Calculated properties

cubic Ni3Al3Si4 in Im-3m, No. 229 / PBE / density 4.48 g/cm³ / cohesive energy 4.65 eV/atom / states at Fermi level 0.22 per eV per atom
TiAuSn in F-43m / PBE / net moment 0.3 μB/atom
tetragonal LiCuSe in I4/mmm, No. 139 / r2SCANh / calculated least direct gap 2.92 eV / density 3.49 g/cm³ / energy above competing phases 122 meV/atom
cubic ZnTlP in P213, No. 198 / r2SCAN / volume 23 Å³/atom